Computed values

When the band of the symmetric Si-Cl stretch of Cl bonded to Si (one mode per cell) at the reacting site after the step O-SiMe3* + SiCl4 → O-SiCl3* + SiMe3Cl (earlier: SiMe3(NMe2) binds at O-H and loses NMe2 as HNMe2) on hydroxylated α-cristobalite SiO2(101) (single silanols, 4.9 OH/nm²) (1.6 nm² cell) is calculated with PBEsol (remark: not checked against measurements; the product may have lower forms; less sure, as it couples to atoms that were held), the IR intensity per cell with the field normal to the surface is 20 km/mol.
When the band of the antisymmetric Si-N stretch of N bonded to Hf and two Si (one mode per cell) at the reacting site before the step N-HfCl3* + N2H4 → N-HfCl2(NHNH2)* + HCl (earlier: HfCl4 binds at N-H and loses Cl as HCl) on β-Si3N4(0001) with 6.0 NH2/nm² and 6.0 NH/nm² (1.5 nm² cell) is calculated with PBEsol (remark: not checked against measurements; rough, from few k-points), the infrared intensity per cell, sum of the two in-plane polarizations is 710 km/mol.